Li4Zn4As3P (P-43m) / r²SCAN (remark: doubtful: it includes the strain energy of another functional's geometry) / mixing enthalpy with respect to F-43m LiZnP and F-43m LiZnAs 3.460 meV/atom
orthorhombic Cs4HFI2 (Cmmm) / GGA-PBE / mass density 3.808 g/cm³ / mean nearest-neighbor separation 3.236 Å / lattice parameter a 12.48 Å / lattice parameter b 13.02 Å / lattice constant c 4.323 Å / average nearest-neighbor distance around F (CN = 4) 2.946 Å
orthorhombic CaZn4Pd (Cmmm) / GGA-PBE / average nearest-neighbor distance around Zn (CN = 6) 2.642 Å
wurtzite AlP(10-10) surface, film 10.0 angstroms in thickness / r²SCAN / surface energy σ 0.9 J/m²
rhombohedral ordered In0.5Al0.5Sb(11-20) surface (R3m), film 9.1 angstroms in thickness / HSE06@PBE / calculated minimum direct band gap 1.489 eV
TaWMoS6, Br-for-S substitution (BrS) (next to 1 Ta and 2 W) in a sheet, substitution level 1/30 / r²SCAN / lattice parameter a 3.256 Å / lattice parameter b 16.88 Å / geometric thickness (center to center of the outermost atoms) 3.397 Å / average distance from the dopant site to its 3 nearest neighbors 2.653 Å / ΔA_atom/A_atom 0.101 %
trigonal SrGa2H2 (P-3m1), neutral Sr vacancy defect (VSr), 30-atom supercell, elemental reference states / GGA-PBE / formation enthalpy 3.3 eV
rhombohedral Ni2Cu3(10-11) surface (R-3m), film 8.7 angstroms in thickness / GGA-PBE / mean nearest-neighbor separation 2.461 Å / z_max − z_min of the slab's atomic positions 7.851 Å / minimum interatomic distance 2.390 Å
rhombohedral ordered Ga0.5Al0.5Sb(11-20) surface (R3m), film 8.7 angstroms in thickness / GGA-PBEsol / calculated minimum direct band gap 0.985 eV
orthorhombic Na2SO4 (Cmcm), neutral Na vacancy defect (VNa) (6-fold site), calculated in a cell of 28 atoms / r²SCAN / net spin magnetization integrated over the cell 1 Bohr magnetons / maximum local spin moment 0.128 Bohr magnetons
monoclinic Mo4SSe3Te4 (Pm), neutral Se vacancy defect (VSe) (site 1 of 3), calculated in a cell of 24 atoms / LDA / calculated electronic gap between occupied and empty levels 0.000 eV
SnPt3S2Se6, 2D sheet / LDA (remark: doubtful) / electron affinity χ 4.9 eV
CoCu (C2/m), (100) surface, 10.1 Å film / vdW-DF-cx (remark: doubtful: it includes the strain energy of another functional's geometry) / surface energy σ 2.4 J/m²
Pb2STe (C2/m), (010) surface, 4.4 Å film / GGA-PBE / ionisation energy 4.8 eV
rhombohedral ordered GaP0.5Sb0.5 (R3m) / r²SCAN+SOC / density of states within about 0.4 eV of the Fermi energy 0.038 states/eV per atom
tetragonal HfNi2Si2 (I4/mmm), Sc-for-Hf substitution (ScHf), substitution level 1/5 / GGA-PBE / lattice parameter a 3.766 Å / lattice constant c 9.664 Å / average distance from the dopant site to its 16 nearest neighbors 2.986 Å / ΔV_atom/V_atom 0.448 %